Calculated properties

SbAlO₃ (P4mm, No. 99) by rev-vdW-DF2 → density 5.662 g/cm³, average nearest-neighbour interatomic distance 1.912 Å, unit-cell parameter a 3.591 Å, c 4.476 Å, average distance from the Al site to its 5 nearest neighbors 1.862 Å
Rb₂TlCrF₆ (Fm3̄m, No. 225) by PBE+U → E_form -2.9 eV per atom
BaCoSnTe4 (I-4) by GGA-PBEsol → largest local spin magnetic moment μ_spin 2.026 Bohr magnetons
Mg₂Co₃Ni₃C₂ (P4̄m2, No. 115) by PET-OMat-S (machine-learned potential) → Debye temperature Θ_D from the average sound velocity 528.1 K